Computed values

DFT-PBEsol run on polar orthorhombic (Pca21) HfO2 with Sr on 3.12% of the cation sites and compensating vacancies on 1.56% of the O sites, clamped to the polar phase's (111) plane at +2% biaxial strain, in its own lowest orientation, one quasi-random Hf31SrO63 cell (remark: not checked against measurements) finished: relative energy (polar Pca2_1 film = 0) = 0.0 meV per formula unit
DFT (LDA) run on Hf₀.₅Zr₀.₅O₂ with the monoclinic P21/c structure, Y acceptors on 6.25% of the cation sublattice, O-site vacancies (1.56%) providing charge compensation, in-plane cell vectors of the polar phase's (001) plane scaled by -3% biaxial strain, own orientation of lowest energy, one special quasi-random Hf₁₅Zr₁₅Y₂O₆₃ cell (remark: not checked against measurements) finished: relative energy (polar Pca2_1 film = 0) = -12.5 meV per formula unit
r2SCAN+rVV10 run on antipolar orthorhombic (Pbca) HfO2, clamped to the polar phase's (011) plane at 0% biaxial strain, in its own lowest orientation (remark: not checked against measurements) finished: relative energy (polar Pca2_1 film = 0) = -19.3 meV per formula unit
r2SCAN+rVV10 run on orthorhombic antipolar polymorph of Hf₀.₅Zr₀.₅O₂ with Pbca symmetry, in-plane cell vectors of the polar phase's (001) plane scaled by -1% biaxial strain, own orientation of lowest energy, one special quasi-random Hf₁₆Zr₁₆O₆₄ cell (remark: not checked against measurements) finished: relative energy (polar Pca2_1 film = 0) = -22.6 meV per formula unit
DFT-r2SCAN run on antipolar orthorhombic (Pbca) Hf₀.₅Zr₀.₅O₂ doped with 3.12 cat.% Mg, charge-compensated by oxygen vacancies on 1.56% of the O sites, in-plane cell vectors of the polar phase's (111) plane scaled by -1% biaxial strain, own orientation of lowest energy, one special quasi-random Zr₁₆Hf₁₅MgO₆₃ cell (remark: not checked against measurements) finished: relative energy (polar Pca2_1 film = 0) = -12.9 meV per formula unit
r2SCAN+rVV10 run on non-polar orthorhombic (Pbcn) HfO2 with Mg on 3.12% of the cation sites and compensating vacancies on 1.56% of the O sites, clamped to the polar phase's (001) plane at -3% biaxial strain, in its own lowest orientation, one quasi-random Hf31MgO63 cell (remark: not checked against measurements) finished: relative energy (polar Pca2_1 film = 0) = 14.5 meV per formula unit
DFT-r2SCAN run on Pca2₁ ZrO₂ with 6.25% Sc on cation sites, compensated by vacancies on 1.56% of O sites, in-plane cell vectors of the polar phase's (111) plane scaled by +2% biaxial strain, own orientation of lowest energy, one special quasi-random Zr₃₀Sc₂O₆₃ cell (remark: not checked against measurements) finished: relative energy (polar Pca2_1 film = 0) = 0.0 meV per formula unit
HSE06 on r2SCAN+rVV10 geometries run on Ce-doped Pbcn HfO₂ (6.25 cat.% Ce), in-plane cell vectors of the polar phase's (111) plane scaled by +1% biaxial strain, own orientation of lowest energy, one special quasi-random Hf₃₀Ce₂O₆₄ cell (remark: not checked against measurements) finished: relative energy (polar Pca2_1 film = 0) = 25.3 meV per formula unit
DFT-r2SCAN run on polar orthorhombic (Pca21) Hf0.5Zr0.5O2 with Ti on 6.25% of the cation sites, clamped to the polar phase's (111) plane at +1% biaxial strain, in its own lowest orientation, one quasi-random Hf15Zr15Ti2O64 cell (remark: not checked against measurements) finished: relative energy (polar Pca2_1 film = 0) = 0.0 meV per formula unit
r2SCAN+rVV10 run on monoclinic (P21/c) HfO2 with Si on 6.25% of the cation sites, clamped to the polar phase's (111) plane at +1% biaxial strain, in its own lowest orientation, one quasi-random Hf30Si2O64 cell (remark: not checked against measurements; the monoclinic phase is strongly distorted) finished: relative energy (polar Pca2_1 film = 0) = 11.1 meV per formula unit
DFT-PBEsol run on titanium-doped ZrO₂, antipolar orthorhombic phase (Pbca), dopant concentration 6.25% of cation sites, in-plane cell vectors of the polar phase's (001) plane scaled by -3% biaxial strain, own orientation of lowest energy, one special quasi-random Zr₃₀Ti₂O₆₄ cell (remark: not checked against measurements) finished: relative energy (polar Pca2_1 film = 0) = -76.6 meV per formula unit
DFT-PBEsol run on tetragonal P42/nmc Hf₀.₅Zr₀.₅O₂ with Gd substituting 6.25% of the cation sites and charge-compensating vacancies on 1.56% of the O sites, in-plane cell vectors of the polar phase's (111) plane scaled by +2% biaxial strain, own orientation of lowest energy, one special quasi-random Hf₁₅Zr₁₅Gd₂O₆₃ cell (remark: the same calculation in r2SCAN+rVV10 missed its lab check; the tetragonal cell is distorted, and is tetragonal only on average) finished: relative energy (polar Pca2_1 film = 0) = 5.0 meV per formula unit
DFT (LDA) run on monoclinic (P21/c) Hf0.5Zr0.5O2 with Ga on 6.25% of the cation sites and compensating vacancies on 1.56% of the O sites, clamped to the polar phase's (001) plane at +2% biaxial strain, in its own lowest orientation, one quasi-random Hf15Zr15Ga2O63 cell (remark: not checked against measurements) finished: relative energy (polar Pca2_1 film = 0) = -68.6 meV per formula unit
DFT (LDA) run on Pbcn-phase HfO₂ with Al substituting 6.25% of the cations, compensated by O vacancies at 1.56% of O sites, in-plane cell vectors of the polar phase's (001) plane scaled by -3% biaxial strain, own orientation of lowest energy, one special quasi-random Hf₃₀Al₂O₆₃ cell (remark: not checked against measurements) finished: relative energy (polar Pca2_1 film = 0) = 39.1 meV per formula unit
DFT-r2SCAN run on tetragonal (P42/nmc) Hf₀.₅Zr₀.₅O₂ doped with 6.25 at.% Ce (cation basis), in-plane cell vectors of the polar phase's (001) plane scaled by -1% biaxial strain, own orientation of lowest energy, one special quasi-random Hf₁₅Zr₁₅Ce₂O₆₄ cell (remark: the same calculation in r2SCAN+rVV10 missed its lab check) finished: relative energy (polar Pca2_1 film = 0) = 44.9 meV per formula unit
DFT (LDA) run on Ge-doped m-Hf₀.₅Zr₀.₅O₂ (P21/c), 6.25 cat% Ge, in-plane cell vectors of the polar phase's (001) plane scaled by -2% biaxial strain, own orientation of lowest energy, one special quasi-random Hf₁₅Zr₁₅Ge₂O₆₄ cell (remark: not checked against measurements) finished: relative energy (polar Pca2_1 film = 0) = -39.6 meV per formula unit
HSE06 on r2SCAN+rVV10 geometries run on HfO₂ with the monoclinic P21/c structure, Ca acceptors on 3.12% of the cation sublattice, O-site vacancies (1.56%) providing charge compensation, in-plane cell vectors of the polar phase's (111) plane scaled by 0% biaxial strain, own orientation of lowest energy, one special quasi-random Hf₃₁CaO₆₃ cell (remark: not checked against measurements; the monoclinic phase is strongly distorted) finished: relative energy (polar Pca2_1 film = 0) = 13.2 meV per formula unit
DFT-PBEsol run on antipolar orthorhombic (Pbca) ZrO₂ doped with 6.25 cat.% Al, charge-compensated by oxygen vacancies on 1.56% of the O sites, in-plane cell vectors of the polar phase's (001) plane scaled by -2% biaxial strain, own orientation of lowest energy, one special quasi-random Zr₃₀Al₂O₆₃ cell (remark: not checked against measurements) finished: relative energy (polar Pca2_1 film = 0) = -17.0 meV per formula unit
DFT-r2SCAN run on Pca2₁ HfO₂ with 3.12% Ba on cation sites, compensated by vacancies on 1.56% of O sites, in-plane cell vectors of the polar phase's (111) plane scaled by -1% biaxial strain, own orientation of lowest energy, one special quasi-random Hf₃₁BaO₆₃ cell (remark: not checked against measurements) finished: relative energy (polar Pca2_1 film = 0) = 0.0 meV per formula unit
DFT (LDA) run on tetragonal P42/nmc Hf₀.₅Zr₀.₅O₂ with Sc substituting 6.25% of the cation sites and charge-compensating vacancies on 1.56% of the O sites, in-plane cell vectors of the polar phase's (111) plane scaled by +2% biaxial strain, own orientation of lowest energy, one special quasi-random Hf₁₅Zr₁₅Sc₂O₆₃ cell (remark: the same calculation in r2SCAN+rVV10 missed its lab check; the tetragonal cell is distorted, and is tetragonal only on average) finished: relative energy (polar Pca2_1 film = 0) = 7.1 meV per formula unit
HSE06 on r2SCAN+rVV10 geometries run on Pca2₁ Hf₀.₅Zr₀.₅O₂ with 3.12% Ca on cation sites, compensated by vacancies on 1.56% of O sites, in-plane cell vectors of the polar phase's (001) plane scaled by -2% biaxial strain, own orientation of lowest energy, one special quasi-random Zr₁₆Hf₁₅CaO₆₃ cell (remark: not checked against measurements) finished: relative energy (polar Pca2_1 film = 0) = -27.9 meV per formula unit
DFT-PBEsol run on antipolar orthorhombic (Pbca) Hf0.5Zr0.5O2 with La on 6.25% of the cation sites and compensating vacancies on 1.56% of the O sites, clamped to the polar phase's (001) plane at -3% biaxial strain, in its own lowest orientation, one quasi-random Hf15Zr15La2O63 cell (remark: not checked against measurements) finished: relative energy (polar Pca2_1 film = 0) = -71.0 meV per formula unit
HSE06 on r2SCAN+rVV10 geometries run on antipolar orthorhombic (Pbca) ZrO₂ doped with 3.12 cat.% Mg, charge-compensated by oxygen vacancies on 1.56% of the O sites, in-plane cell vectors of the polar phase's (111) plane scaled by +2% biaxial strain, own orientation of lowest energy, one special quasi-random Zr₃₁MgO₆₃ cell (remark: not checked against measurements) finished: relative energy (polar Pca2_1 film = 0) = 10.1 meV per formula unit
r2SCAN+rVV10 run on tetragonal P42/nmc ZrO₂ with Gd substituting 6.25% of the cation sites and charge-compensating vacancies on 1.56% of the O sites, in-plane cell vectors of the polar phase's (111) plane scaled by -2% biaxial strain, own orientation of lowest energy, one special quasi-random Zr₃₀Gd₂O₆₃ cell (remark: this method missed its lab check; the polar phase is strongly distorted) finished: relative energy (polar Pca2_1 film = 0) = -13.3 meV per formula unit
HSE06 on r2SCAN+rVV10 geometries run on monoclinic (P21/c) ZrO2 with Si on 6.25% of the cation sites, clamped to the polar phase's (111) plane at -1% biaxial strain, in its own lowest orientation, one quasi-random Zr30Si2O64 cell (remark: not checked against measurements; the monoclinic phase is strongly distorted) finished: relative energy (polar Pca2_1 film = 0) = -12.7 meV per formula unit
DFT (LDA) run on Pca2₁ ZrO₂ with 3.12% Ba on cation sites, compensated by vacancies on 1.56% of O sites, in-plane cell vectors of the polar phase's (001) plane scaled by +2% biaxial strain, own orientation of lowest energy, one special quasi-random Zr₃₁BaO₆₃ cell (remark: not checked against measurements) finished: relative energy (polar Pca2_1 film = 0) = -14.3 meV per formula unit
HSE06 on r2SCAN+rVV10 geometries run on polar orthorhombic (Pca21) ZrO₂, polar-phase (001) in-plane lattice, ε∥ = -1%, this phase in its lowest-energy epitaxial orientation (remark: not checked against measurements) finished: relative energy (polar Pca2_1 film = 0) = 0.0 meV per formula unit